Formula	Symmetry	Method	Theoretical band gap Eg [eV]
BiLa₂O₃Br₃	P2₁/m, #11	r²SCAN	4.20